First-principles data

With HSE06//r²SCAN+rVV10, we obtain for the reaction 1/2 O2(g) → O(surface) on clean Si0.5Ge0.5(100)-p(2×2) with asymmetric dimers after uptake of 0.8 O/nm² (1.23 nm² surface cell) (remark: r2SCAN+rVV10 missed its lab check on metals; a rebuilt layer, which a real surface needn't reach; one random arrangement of the alloy) a ΔE_r averaged over coverage from 0 to this value of -3.66 eV.
With rev-vdW-DF2//r²SCAN+rVV10, we obtain for the reaction 1/2 H2(g) → H(surface) on Nb(110) + 6.5 H/nm² (adsorbed on the bare surface) (0.92 nm² surface cell) (remark: r2SCAN+rVV10 missed its lab check) a ΔE_r averaged over coverage from 0 to this value of -0.96 eV and a mean differential reaction energy over the coverage step from 4.3 per nm² to this coverage of -0.98 eV.
With RPBE//r²SCAN+rVV10, we obtain for the reaction Br(g) → Br(surface) on initially bare Rh(100), after adsorbing 10.5 Br per nm² (1.15 nm² cell) (remark: r2SCAN+rVV10 missed its lab check; a rebuilt layer, which a real surface needn't reach; r2SCAN+rVV10's magnetism here may be an artefact) a ΔE_r averaged over coverage from 0 to this value of -2.14 eV.
With r²SCAN+rVV10, we obtain for the reaction NH2(surface) + 1/2 Br2(g) → Br(surface) + 1/2 N2(g) + H2(g) on partially Br-exchanged AlN(10-10) (4.3 NH2 per nm² replaced by Br), originally with one NH2 on each top Al and one H on each top N (0.93 nm² surface cell) (remark: not checked against measurements) a ΔE_r averaged over coverage from 0 to this value of -0.39 eV.
With RPBE//r²SCAN+rVV10, we obtain for the reaction HF(g) → HF(surface, split or whole) on α-quartz SiO2(0001) with 9.7 F per nm², after adsorbing 2.8 HF per nm² (1.44 nm² cell) (remark: not checked against measurements; a rebuilt layer, which a real surface needn't reach) a ΔE_r averaged over coverage from 0 to this value of -0.32 eV and a mean differential reaction energy over the coverage step from 1.4 per nm² to this coverage of -0.35 eV.
With RPBE//r²SCAN+rVV10, we obtain for the reaction 1/2 O2(g) → O(surface) on 1.6 O per nm² adsorbed on fully H-capped Ge(111) (one H on every topmost Ge) (1.25 nm² surface cell) (remark: r2SCAN+rVV10 missed its lab check on metals) a ΔE_r averaged over coverage from 0 to this value of -2.29 eV and a mean differential reaction energy over the coverage step from 0.8 per nm² to this coverage of -2.31 eV.
Calculations on the reaction Br(g) → Br(surface) on initially bare GaAs(110), after adsorbing 3.0 Br per nm² (1.35 nm² cell) with RPBE//r²SCAN+rVV10 (remark: r2SCAN+rVV10 missed its lab check on metals; a rebuilt layer, which a real surface needn't reach) yield a ΔE_r averaged over coverage from 0 to this value of -2.35 eV.
Calculations on the reaction HBr(g) → HBr(surface, split or whole) on initially bare hexagonal La2O3(0001), after adsorbing 1.7 HBr per nm² (1.20 nm² cell) with r²SCAN+rVV10 (remark: not checked against measurements) yield a ΔE_r averaged over coverage from 0 to this value of -2.22 eV and a mean differential reaction energy over the coverage step from 0.8 per nm² to this coverage of -2.34 eV.
Calculations on the reaction 1/2 Br2(g) → Br(surface) on CoSi2(111) with an Si-Co-Si surface trilayer, originally bare, with an adsorbed Br density of 16.4 atoms nm⁻² (1.10 nm² surface cell) with r²SCAN+rVV10 (remark: not checked against measurements; a rebuilt layer, which a real surface needn't reach; r2SCAN+rVV10's magnetism here may be an artefact) yield a ΔE_r averaged over coverage from 0 to this value of -1.23 eV and a mean differential reaction energy over the coverage step from 12.8 per nm² to this coverage of -0.34 eV.
With rev-vdW-DF2//r²SCAN+rVV10, we obtain for the reaction 1/2 F2(g) → F(surface) on Au(111) + 27.5 F/nm² (adsorbed on the bare surface) (0.87 nm² surface cell) (remark: r2SCAN+rVV10 missed its lab check; a rebuilt layer, which a real surface needn't reach) a ΔE_r averaged over coverage from 0 to this value of -1.51 eV and a mean differential reaction energy over the coverage step from 20.6 per nm² to this coverage of -1.46 eV.
With RPBE//r²SCAN+rVV10, we obtain for the reaction H2S(g) → S(surface) + H2(g) on Ru(10-10) + 6.5 S/nm² (adsorbed on the bare surface) (0.92 nm² surface cell) (remark: r2SCAN+rVV10 missed its lab check; r2SCAN+rVV10's magnetism here may be an artefact) a ΔE_r averaged over coverage from 0 to this value of -2.03 eV.
With HSE06//r²SCAN+rVV10, we obtain for the reaction O(surface) + F2(g) → 2 F(surface) + 1/2 O2(g) on previously adsorbate-free (110) face of rutile-structure GeO2 in which 2 fluorine atoms take the place of each of 2.8 oxygen atoms per nm² (1.07 nm² surface cell) (remark: not checked against measurements; sensitive to the slab's thickness) a ΔE_r averaged over coverage from 0 to this value of -4.50 eV.